Calculations on an N atom (bonded to 4 Si at 1.75 to 1.93 Å; 2.1 Å from the defect's centre; 4.2 Å into the amorphous Si3N4 from the interface at the N face (000-1) of Al0.25Ga0.75N) at an N vacancy (charge +1; 4.0 Å into the amorphous Si3N4 from the interface at the N face (000-1) of Al0.25Ga0.75N) in a stack of Al0.25Ga0.75N with Si3N4 films on its polar faces with PBEsol ΔSCF on HSE06 geometries (remark: atoms' shifts narrowly missed their lab check; one small model of the interface; includes this model's interface dipole) yield a core-level N 1s binding-energy shift (relative to the mean line inside the Al0.25Ga0.75N without the defect) of 1.60 eV, an initial-state part of the N 1s shift (relative to the mean line inside the Al0.25Ga0.75N without the defect) of 1.10 eV and a final-state (screening) part of the N 1s shift (relative to the mean line inside the Al0.25Ga0.75N without the defect) of 0.50 eV. With HSE06 ΔSCF on r2SCAN+rVV10 geometries, we obtain for an N atom (in C6H18N3O3Ti; bonded to 2 C and Ti; one of 3 alike) of the adsorbed product of the step O-Ti(NMe2)3* + O3 → O-Ti(NMe2)2(NMeCH2-OOOH)* (earlier: Ti(NMe2)4 binds at O-H and loses NMe2 as HNMe2) on surface-hydroxylated anatase TiO2(001) (4.7 OH_t/nm²) (adsorbate coverage of 0.78 per nm²) (remark: not checked against measurements; the real surface's full reconstruction is left out; the product may have lower forms) a core-level N 1s binding-energy shift (relative to N bonded to 2 C and Ti in gaseous Ti(NMe2)4) of 0.46 eV. With r2SCAN ΔSCF on r2SCAN+rVV10 geometries, we obtain for an N atom (bonded to 2 C and Zr, and to Mo of the surface; one of 3 alike) of intact adsorbed Zr(NEtMe)4 on bare (110)-oriented molybdenum surface (adsorbate coverage of 0.65 per nm²) (remark: not checked against measurements) a core-level N 1s binding-energy shift (relative to N bonded to 2 C and Zr in gaseous Zr(NEtMe)4, after adding the adsorbate-free surface's work function) of 0.53 eV, an initial-state part of the N 1s shift (relative to N bonded to 2 C and Zr in gaseous Zr(NEtMe)4, after adding the adsorbate-free surface's work function) of 2.61 eV and a final-state (screening) part of the N 1s shift (relative to N bonded to 2 C and Zr in gaseous Zr(NEtMe)4, after adding the adsorbate-free surface's work function) of -2.08 eV. With r2SCAN ΔSCF on r2SCAN+rVV10 geometries, we obtain for an N atom (in C6H18N3Sn; bonded to 2 C and Sn) of reacted Sn(NMe2)4 (split into C6H18N3Sn (on Al) and C2H6N (on Al)) on bare (111)-oriented aluminum surface (adsorbate coverage of 0.91 per nm²) (remark: not checked against measurements; other products may be lower; the hole is probably overscreened in this small cell; a charge-transfer final state, so the main line may lie higher) a core-level N 1s binding-energy shift (relative to N bonded to 2 C and Sn in gaseous Sn(NMe2)4, after adding the adsorbate-free surface's work function) of -1.59 eV and a final-state (screening) part of the N 1s shift (relative to N bonded to 2 C and Sn in gaseous Sn(NMe2)4, after adding the adsorbate-free surface's work function) of -1.90 eV. With HSE06 ΔSCF on r2SCAN+rVV10 geometries, we obtain for an N atom (in a molecule with no bond to the surface; bonded to 2 H and C; accepting an H bond from O, donating an H bond to O) of intact adsorbed BuNH2 on hydroxylated α-Al2O3 (0001) facet with bridge-bonded OH at a surface concentration of 15.3/nm² (adsorbate coverage of 0.73 per nm²) (remark: not checked against measurements) a core-level N 1s binding-energy shift (relative to N bonded to 2 H and C in gaseous BuNH2) of -0.90 eV. With PBEsol ΔSCF on r2SCAN+rVV10 geometries, we obtain for an N atom (in C6H18N3Ti; bonded to 2 C and Ti; one of 2 alike) of the adsorbed product of the step O-H* + Ti(NMe2)4 → O-Ti(NMe2)3* + HNMe2 on hydroxylated (010) surface of β-Ga2O3 with OH densities of 5.8 nm⁻² (terminal) and 5.8 nm⁻² (bridging) (adsorbate coverage of 0.73 per nm²) (remark: not checked against measurements; the product may have lower forms) a core-level N 1s binding-energy shift (relative to N bonded to 2 C and Ti in gaseous Ti(NMe2)4) of -0.19 eV. With HSE06 ΔSCF on r2SCAN geometries, we obtain for the (N_B–Mg_B) defect complex in h-boron nitride (space group P6_3/mmc) (at the measured lattice, charge +1, atom: N with 2 B at 1.37 to 1.39 Å and 1 Mg at 1.88 Å, 1.6 Å from the defect) (remark: such values missed their lab check) a core-level N 1s binding-energy shift (relative to the perfect crystal) of -1.84 eV. With RPBE ΔSCF on r2SCAN+rVV10 geometries, we obtain for an N atom (in C8H20N2Si; bonded to 2 C and Si, and to Ir of the surface) of reacted SiH2(NEt2)2 (split into C8H20N2Si (on Ir) and 2 × H (on Ir)) on bare Ir(111) (coverage 0.63 per nm²) (remark: not checked against measurements; other products may be lower) a core-level N 1s binding-energy shift (relative to N bonded to 2 C and Si in gaseous SiH2(NEt2)2, after adding the adsorbate-free surface's work function) of 0.70 eV. With HSE06 ΔSCF, we obtain for an N atom (bonded to 1 Si at 1.77 Å and 3 Ga at 1.94 to 2.00 Å; bonded to the added Si; 1.5 Å into the GaN from the interface at the Ga face (0001) of GaN) at a Ga dangling bond (backed by three N) with Si in place of the Ga (charge +1; spin moment 1 μB; 0.8 Å into the GaN from the interface at the Ga face (0001) of GaN) in a stack of GaN with SiO2 films on its polar faces (remark: atoms' shifts narrowly missed their lab check; one small model of the interface; the mean of any spin-split line) a core-level N 1s binding-energy shift (relative to the mean line inside the GaN without the defect) of 0.66 eV. With HSE06 ΔSCF on r2SCAN+rVV10 geometries, we obtain for an N atom (in C9H17N2Zr; bonded to 2 C and Zr; accepting an H bond from O; one of 2 alike) of the adsorbed product of the step O-H* + ZrCp(NMe2)3 → O-Zr(C5H5)(NMe2)2* + HNMe2 on silanol-terminated SiO2 (α-cristobalite, (101) face) with 4.9 single ≡Si–OH sites per nm² (adsorbate coverage of 0.61 per nm²) (remark: not checked against measurements; the product may have lower forms) a core-level N 1s binding-energy shift (relative to N bonded to 2 C and Zr in gaseous ZrCp(NMe2)3, a mean over 3 such atoms) of 0.71 eV. Calculations on an N atom (bonded to 2 C and Ta, and to Hf of the surface) of intact adsorbed Ta(NMe2)5 on amorphous HfO2 with 6.7 OH groups/nm² (adsorbate coverage of 0.84 per nm²) with PBEsol ΔSCF on r2SCAN+rVV10 geometries (remark: not checked against measurements; one small patch, and a learned potential made the glass; a bond of the surface opens) yield a core-level N 1s binding-energy shift (relative to N bonded to 2 C and Ta in gaseous Ta(NMe2)5, a mean over 5 such atoms) of -0.36 eV. Calculations on an N atom (bonded to 2 C, and to Ti of the surface; one of 2 alike) of intact adsorbed Sn(NMe2)4 on pristine C54 TiSi2(001) (adsorbate coverage of 0.64 per nm²) with r2SCAN ΔSCF on r2SCAN+rVV10 geometries (remark: not checked against measurements; the thin slab distorts; the surface is metastable, as it has a lower form; partly dissociated, with a bond stretched by over 18%; at best metastable, as a reacted form is lower) yield a core-level N 1s binding-energy shift (relative to N bonded to 2 C and Sn in gaseous Sn(NMe2)4, after adding the adsorbate-free surface's work function) of -1.63 eV, an initial-state part of the N 1s shift (relative to N bonded to 2 C and Sn in gaseous Sn(NMe2)4, after adding the adsorbate-free surface's work function) of 0.71 eV and a final-state (screening) part of the N 1s shift (relative to N bonded to 2 C and Sn in gaseous Sn(NMe2)4, after adding the adsorbate-free surface's work function) of -2.34 eV. With HSE06 ΔSCF on r2SCAN geometries, we obtain for the (Y_Al–B_Al) defect complex in w-aluminium nitride (charge 0, atom: N with 1 B at 1.47 Å, 2 Al at 1.89 Å and 1 Y at 2.21 Å, 1.5 Å from the defect) (remark: such values missed their lab check) a core-level N 1s binding-energy shift (relative to the perfect crystal) of 0.09 eV. Calculations on the (Hf_Si–Ge_Si) defect complex in β-trisilicon tetranitride (charge -2, atom: N with 1 Si at 1.65 Å, 1 Hf at 1.92 Å and 1 Ge at 1.93 Å, 1.8 Å from the defect) with HSE06 ΔSCF on r2SCAN geometries (remark: such values missed their lab check) yield a core-level N 1s binding-energy shift (relative to the same site in the perfect crystal) of -2.82 eV and a core-level N 1s binding-energy shift (relative to the mean over N's sites in the perfect crystal) of -2.72 eV. With PBEsol ΔSCF on r2SCAN+rVV10 geometries, we obtain for an N atom (bonded to 2 C and Sn; one of 2 alike) of intact adsorbed Sn(NMe2)4 on NiSi(010) (clean surface, Pnma indexing, b = shortest axis) (adsorbate coverage of 0.44 per nm²) (remark: not checked against measurements; the thin slab distorts; the surface is metastable, as it has a lower form; at best metastable, as a reacted form is lower) a core-level N 1s binding-energy shift (relative to N bonded to 2 C and Sn in gaseous Sn(NMe2)4, after adding the adsorbate-free surface's work function) of -1.45 eV. With PBEsol ΔSCF on r2SCAN+rVV10 geometries, we obtain for an N atom (in C6H18N3Zr; bonded to 2 C and Zr, and to Ti of the surface; one of 2 alike) of the adsorbed product of the step Zr(NMe2)4 → Zr(NMe2)3* + NMe2* on clean (100) surface of TiN (adsorbate coverage of 0.86 per nm²) (remark: not checked against measurements; the program warned about the relaxation's electronic state; the product may have lower forms; the hole is probably overscreened in this small cell) a core-level N 1s binding-energy shift (relative to N bonded to 2 C and Zr in gaseous Zr(NMe2)4, after adding the adsorbate-free surface's work function) of -0.94 eV.